Calculations on rock-salt MgO co-substituted on the Mg site by 2 Sc and 2 Li in 16 formula units (lowest arrangement found, stress-free, space group C2/m, pseudocubic axes a ≤ b ≤ c, single domain at 0 K and fixed strain) with r2SCAN+rVV10 with PBEsol's Born charges and ε∞ (remark: this method missed its lab check; r2SCAN+rVV10 misses the rise in permittivity seen in real (Be,Mg)O films) yield an average static dielectric constant of 11.7, a zero-frequency relative permittivity along a of 11.3, a static permittivity in the b direction of 12.0 and a zero-frequency relative permittivity for E ∥ c of 12.0.
Calculations on TiO2:W (rutile, 2 W_Ti and 1 V_Ti in 16 formula units) (lowest arrangement found, stress-free, space group Fmm2, the ideal rutile cell's axes a ≤ b, single domain at 0 K and fixed strain) with DFT (PBEsol) (remark: the same calculation in r2SCAN+rVV10 missed its lab check; a very soft mode makes the permittivity uncertain along one axis; functionals disagree on whether it's polar; the cell is polar, so this may be a frozen ferroelectric's response; undoped rutile TiO2 comes out much too soft) yield an average static dielectric constant of 390, a zero-frequency relative permittivity along a of 301, a static permittivity in the b direction of 301 and a zero-frequency relative permittivity for E ∥ c of 570.
Calculations on Y-doped tetragonal (P42/nmc) HfO2 with Y on 12.5% of cation sites and compensating vacancies on 3.12% of O sites (clamped to the polar phase's (001) plane at +2% biaxial strain, in its own lowest orientation, one quasi-random Hf28Y4O62 cell) with r2SCAN+rVV10 (remark: this method missed its lab check; the tetragonal cell is distorted, and is tetragonal only on average) yield a tr(ε^S)/3 (static, relative) of 22.6, a strain-clamped static relative permittivity normal to the film, fourfold axis perpendicular to the film normal of 24.0, a lowest principal static κ at fixed strain of 18.1, an intermediate principal clamped static permittivity ε^S of 23.3 and a maximum principal static dielectric constant, strain-clamped of 26.4.
With DFT-LDA, we obtain for monoclinic Hf0.25Zr0.75O2, space group P21/c, doped with lanthanum (12.5% of cation sites) and containing 3.12% compensating oxygen vacancies (stress-free, one quasi-random Zr21Hf7La4O62 cell) a tr(ε^S)/3 (static, relative) of 19.9, a lowest principal static κ at fixed strain of 17.2, an intermediate principal clamped static permittivity ε^S of 20.4 and a maximum principal static dielectric constant, strain-clamped of 22.0.
With DFT (PBEsol), we obtain for monoclinic (P21/c) HfO2 with Sr on 3.12% of the cation sites and W on 3.12% of the cation sites (stress-free, one quasi-random Hf30SrWO64 cell) a tr(ε^S)/3 (static, relative) of 19.1, a lowest principal static κ at fixed strain of 15.5, an intermediate principal clamped static permittivity ε^S of 19.9 and a maximum principal static dielectric constant, strain-clamped of 21.9.
Calculations on a (100) superlattice of anatase TiO2 and HfO2 (2 and 2 cation planes in turn, stress-free, space group P2/c, the ideal anatase cell's axes, single domain at 0 K and fixed strain) with DFT (PBEsol) (remark: the same calculation in r2SCAN+rVV10 missed its lab check; functionals give different space groups) yield an average static dielectric constant of 37.3, a zero-frequency relative permittivity along the layer normal of 24.8, a zero-frequency relative permittivity along a of 24.8, a static permittivity in the b direction of 60.8 and a zero-frequency relative permittivity for E ∥ c of 26.3.
Calculations on TiO2 in the rutile structure with In on 1 of the Ti sites and F on 1 of the O sites in 16 formula units (lowest arrangement found, stress-free, space group Cm, the ideal rutile cell's axes a ≤ b, single domain at 0 K and fixed strain) with r2SCAN+rVV10 with PBEsol's Born charges and ε∞ (remark: this method missed its lab check; a very soft mode makes the permittivity uncertain along one axis; functionals disagree on how polar it is; the cell is polar, so this may be a frozen ferroelectric's response; undoped rutile TiO2 comes out much too soft) yield an average static dielectric constant of 381, a zero-frequency relative permittivity along a of 246, a static permittivity in the b direction of 246 and a zero-frequency relative permittivity for E ∥ c of 650.
Calculations on Mg- and W-codoped o-ZrO2 (Pca2₁), Mg at 6.25% and W at 6.25% of the cation sublattice (stress-free, one quasi-random Zr28Mg2W2O64 cell) with r2SCAN+rVV10 yield a tr(ε^S)/3 (static, relative) of 26.0, a clamped static relative permittivity along a (long axis) of 21.6, an ε22(0), electronic plus ionic, at fixed strain of 27.6 and a low-frequency dielectric constant along [001], the polar axis, at constant strain of 28.8.
Calculations on Mg-doped tetragonal (P42/nmc) Hf0.25Zr0.75O2 with Mg on 6.25% of cation sites and compensating vacancies on 3.12% of O sites (stress-free, one quasi-random Zr23Hf7Mg2O62 cell) with HSE06 hybrid DFT (remark: the same calculation in r2SCAN+rVV10 missed its lab check; the tetragonal cell is distorted, and is tetragonal only on average) yield a tr(ε^S)/3 (static, relative) of 30.5, a lowest principal static κ at fixed strain of 20.4, an intermediate principal clamped static permittivity ε^S of 31.9 and a maximum principal static dielectric constant, strain-clamped of 39.2.
Calculations on anatase TiO2 with 1 Bi for Ti and 1 interstitial H in 16 formula units (lowest arrangement found, stress-free, space group Pm, the ideal anatase cell's axes a ≤ b, single domain at 0 K and fixed strain) with DFT-LDA (remark: the same calculation in r2SCAN+rVV10 missed its lab check) yield an average static dielectric constant of 40.0, a zero-frequency relative permittivity along a of 45.8, a static permittivity in the b direction of 48.7 and a zero-frequency relative permittivity for E ∥ c of 25.5.
Calculations on Pr-substituted polar orthorhombic ZrO2 with Pr on 12.5% of cation sites and 3.12% of the O sites vacant to compensate it (stress-free, one quasi-random Zr28Pr4O62 cell) with r2SCAN meta-GGA (remark: the polar phase is strongly distorted) yield a tr(ε^S)/3 (static, relative) of 30.7, a clamped static relative permittivity along a (long axis) of 23.6, an ε22(0), electronic plus ionic, at fixed strain of 31.9 and a low-frequency dielectric constant along [001], the polar axis, at constant strain of 36.5.
Calculations on monoclinic (P21/c) HfO2 with Sr on 6.25% of the cation sites and Mo on 6.25% of the cation sites (stress-free, one quasi-random Hf28Sr2Mo2O64 cell) with r2SCAN meta-GGA yield a tr(ε^S)/3 (static, relative) of 20.8, a lowest principal static κ at fixed strain of 16.6, an intermediate principal clamped static permittivity ε^S of 21.9 and a maximum principal static dielectric constant, strain-clamped of 24.0.
With DFT (PBEsol), we obtain for Lu-doped tetragonal (P42/nmc) HfO2 with Lu on 6.25% of cation sites and compensating vacancies on 1.56% of O sites (clamped to the polar phase's (111) plane at -2% biaxial strain, in its own lowest orientation, one quasi-random Hf30Lu2O63 cell) (remark: the same calculation in r2SCAN+rVV10 missed its lab check; the tetragonal cell is distorted, and is tetragonal only on average) a tr(ε^S)/3 (static, relative) of 30.7, an out-of-plane static dielectric constant (constant strain, fourfold axis ~55° from the surface normal) of 28.6, a lowest principal static κ at fixed strain of 19.2, an intermediate principal clamped static permittivity ε^S of 33.0 and a maximum principal static dielectric constant, strain-clamped of 40.1.
Calculations on Mg-alloyed rock-salt BaO containing 2 Mg in place of Ba per 16 formula units (one quasi-random cell, stress-free, space group Cm, pseudocubic axes a ≤ b ≤ c, single domain at 0 K and fixed strain) with r2SCAN+rVV10 with PBEsol's Born charges and ε∞ (remark: this method missed its lab check) yield an average static dielectric constant of 26.6, a zero-frequency relative permittivity along a of 26.7, a static permittivity in the b direction of 26.7 and a zero-frequency relative permittivity for E ∥ c of 26.4.
With DFT (PBEsol), we obtain for polar orthorhombic (Pca21) ZrO2 with Y on 6.25% of the cation sites and H on 3.12% of the anion sites (stress-free, one quasi-random Zr30Y2O62H2 cell) a tr(ε^S)/3 (static, relative) of 25.9, a clamped static relative permittivity along a (long axis) of 22.0, an ε22(0), electronic plus ionic, at fixed strain of 27.8 and a low-frequency dielectric constant along [001], the polar axis, at constant strain of 28.0.
With DFT (PBEsol), we obtain for Ca-substituted polar orthorhombic ZrO2 with Ca on 6.25% of cation sites and 3.12% of the O sites vacant to compensate it ((111) film at 0% biaxial strain, one quasi-random Zr30Ca2O62 cell) (remark: not checked against measurements; the polar phase is strongly distorted) a tr(ε^S)/3 (static, relative) of 32.4, a clamped out-of-plane dielectric constant of the film (static) of 34.3, an average high-frequency dielectric constant ε∞ of 5.37, a clamped static relative permittivity along a (long axis) of 24.7, an ε22(0), electronic plus ionic, at fixed strain of 32.0 and a low-frequency dielectric constant along [001], the polar axis, at constant strain of 40.6.
Calculations on perovskite BaZrO3 with 2 Bi for Ba and 1 Ba vacancy in 8 formula units (lowest arrangement found, stress-free, space group P4mm, pseudocubic axes a ≤ b ≤ c, single domain at 0 K and fixed strain) with DFT-LDA (remark: the same calculation in r2SCAN+rVV10 missed its lab check) yield an average static dielectric constant of 29.0, a zero-frequency relative permittivity along a of 30.3, a static permittivity in the b direction of 30.3 and a zero-frequency relative permittivity for E ∥ c of 26.5.
With DFT-LDA, we obtain for Ce-doped Pca21 ZrO2, 12.5% of cation sites, with (100)-layered dopants occupying adjacent cation planes in sequence (stress-free, Zr28Ce4O64 cell) a tr(ε^S)/3 (static, relative) of 27.5, a clamped static relative permittivity along a (long axis) of 23.1, an ε22(0), electronic plus ionic, at fixed strain of 28.8 and a low-frequency dielectric constant along [001], the polar axis, at constant strain of 30.7.
With r2SCAN+rVV10, we obtain for Gd-substituted polar orthorhombic Hf0.25Zr0.75O2 with Gd on 6.25% of cation sites and 1.56% of the O sites vacant to compensate it (stress-free, one quasi-random Zr23Hf7Gd2O63 cell) a tr(ε^S)/3 (static, relative) of 24.3, a clamped static relative permittivity along a (long axis) of 20.8, an ε22(0), electronic plus ionic, at fixed strain of 25.4 and a low-frequency dielectric constant along [001], the polar axis, at constant strain of 26.6.
With DFT-LDA, we obtain for monoclinic (P21/c) Hf0.5Zr0.5O2 with Al on 6.25% of the cation sites and F on 3.12% of the anion sites (stress-free, one quasi-random Hf15Zr15Al2O62F2 cell) a tr(ε^S)/3 (static, relative) of 18.0, a lowest principal static κ at fixed strain of 14.9, an intermediate principal clamped static permittivity ε^S of 19.2 and a maximum principal static dielectric constant, strain-clamped of 19.9.
Calculations on perovskite-phase BaTiO3 with 1 lanthanum and 1 sodium co-substituted for barium in every 8 formula units (lowest arrangement found, stress-free, space group Cm, pseudocubic axes a ≤ b ≤ c, single domain at 0 K and fixed strain) with r2SCAN+rVV10 with PBEsol's Born charges and ε∞ (remark: this method missed its lab check; functionals disagree over twofold along one direction; the cell is polar, so this may be a frozen ferroelectric's response; its force constants are noisier than usual) yield an average static dielectric constant of 91.3, a zero-frequency relative permittivity along a of 126, a static permittivity in the b direction of 73.9 and a zero-frequency relative permittivity for E ∥ c of 73.9.
With DFT-LDA, we obtain for Ba- and Ta-codoped o-HfO2 (Pca2₁), Ba at 6.25% and Ta at 12.5% of the cation sublattice (stress-free, one quasi-random Hf26Ta4Ba2O64 cell) a tr(ε^S)/3 (static, relative) of 23.4, a clamped static relative permittivity along a (long axis) of 21.4, an ε22(0), electronic plus ionic, at fixed strain of 25.9 and a low-frequency dielectric constant along [001], the polar axis, at constant strain of 22.9.
With r2SCAN+rVV10 with PBEsol's Born charges and ε∞, we obtain for rutile-type TiO2 with 1 Mg and 1 W substituted on the Ti sublattice per 16-formula-unit cell (lowest arrangement found, stress-free, space group Fmm2, the ideal rutile cell's axes a ≤ b, single domain at 0 K and fixed strain) (remark: this method missed its lab check; functionals disagree over twofold along one direction; functionals disagree on how polar it is; the cell is polar, so this may be a frozen ferroelectric's response; undoped rutile TiO2 comes out much too soft) an average static dielectric constant of 287, a zero-frequency relative permittivity along a of 270, a static permittivity in the b direction of 270 and a zero-frequency relative permittivity for E ∥ c of 319.
Calculations on HfO2 in the monoclinic P21/c phase with cation-site fractions of 6.25% Y and 3.12% Ce and a compensating O-site vacancy fraction of 1.56% (stress-free, one quasi-random Hf29Y2CeO63 cell) with r2SCAN meta-GGA yield a tr(ε^S)/3 (static, relative) of 18.3, a lowest principal static κ at fixed strain of 15.6, an intermediate principal clamped static permittivity ε^S of 19.0 and a maximum principal static dielectric constant, strain-clamped of 20.3.